| formula | symmetry | case | method | remark | result |
|---|---|---|---|---|---|
| Sc2AuIn | P4/mmm | - | TASK | doubtful | average Fermi velocity 4.780 10⁵ m/s |
| Nb3Zn | Pm-3m | - | PBEsol | doubtful | average Fermi velocity 3.603 10⁵ m/s |
| TaPd2 | Immm | biaxially strained by +2.4% in the (001) plane | HSE06 | - | average Fermi velocity 5.849 10⁵ m/s; E_strained − E_unstrained 19.57 meV atom⁻¹; half-trace of the in-plane stress tensor (compression negative) 8.194 GPa |
| PtCd | P4/nmm | - | HISS+SOC | doubtful | average Fermi velocity 7.897 10⁵ m/s |
| Au2Sn | I4/mmm | - | vdW-DF3-opt2 | doubtful | average Fermi velocity 10.85 10⁵ m/s |
| PdNi2Sn | P4/mmm | - | LDA (VWN) | - | average Fermi velocity 1.614 10⁵ m/s |
| Y2PdAg | P4/mmm | biaxially strained by +2% in the (110) plane | HSE06 | doubtful | average Fermi velocity 6.530 10⁵ m/s; E_strained − E_unstrained 6.772 meV atom⁻¹ |
| Sc2RuIr | P4/mmm | in the Sc2RuNi lattice | PBEsol | - | average Fermi velocity 6.914 10⁵ m/s |